DFT results

We ran DFT (r2SCAN) on Sc4Pb3Ge (space group Cm) and found that its density of states within about 0.4 eV of the Fermi level is 0.567 states/eV per atom, its highest zone-centre vibration of the computed cell is 227.5 cm⁻¹ and its energy of mixing from ScPb and ScGe in the Cmcm structure is 57.80 meV/atom.